First-principles data

Crystal  Symmetry  Case  Theory  Remark  P 2p core-level binding energy shift relative to substitutional P on the Ga site in charge state +2 [eV]  Initial-state P 2p binding-energy shift with respect to the P_Ga defect with charge +2 [eV]  Final-state screening term in ΔE_B(P 2p) relative to P_Ga(q = +2) [eV]
wurtzite GaN  P63mc, No. 186  P_N–v_N, charge -1, atom: P with 4 Ga at 2.22 to 2.29 Å, part of the defect  r2SCAN ΔSCF  such values missed their lab check, which had only other elements  -6.38  -5.80  -0.58